DFT results

1. Ta5Cu (space group C2/m), (110) surface, 6.4 Å film: PBEsol WF 4.14 eV
2. Y2NiP (space group Amm2), (110) surface, 8.3 Å film: r2SCAN WF 3.06 eV